Calculated properties

compound; symmetry; method; remark; result
CrFe2; P-3m1; r²SCAN; -; compression modulus 191 GPa
Sc₂Al₂C₃; R-3m, #166; HSE; -; calculated smallest valence-to-conduction band separation at the same k-point 1.34 eV
Fe₅Pt₄Au; P4/mmm, #123; r²SCAN; the magnetic order is undecided; magnetic moment per atom 1.74 μ_B/atom
Lu₂SeS₂; C2/c, #15; r2SCAN+rVV10; -; magnetic moment per atom 0.00 μ_B/atom
Sr₈Pd; Fm-3m, #225; GGA-PBEsol; -; ΔE_f -0.16 eV atom⁻¹
Na₂PdTiO₄; I4/mmm, #139; r2SCAN+U; -; ΔE_f -1.90 eV atom⁻¹
Na₂Hg₂CdS₄; Pbcn, #60; r2SCAN+rVV10; -; compression modulus 34 GPa
VMoC; Pnma; r²SCAN; -; "modulus of rigidity (G) 158 GPa; modulus of elasticity in tension 396 GPa"